RPBE ΔSCF on r2SCAN+rVV10 geometries predicts that a surface Ir atom (bonded to O and 9 Ir, and to C of the adsorbate; 1.1 Å below the adsorbate-free surface's top heavy atom) beside intact adsorbed Co(CO)3(NO) on Ir(111)-(2×2) with 0.25 ML of O in fcc sites (coverage 0.98 per nm²) (remark: its lab check passed, but had no case like this; partly dissociated, with a bond stretched by over 18%; at best metastable, as a reacted form is lower) has an Ir 4f7/2 core-level binding energy relative to EF (calibrated against one experimental peak) of 60.82 eV and an Ir 4f7/2 relative binding energy (substrate line set to zero) of 0.02 eV.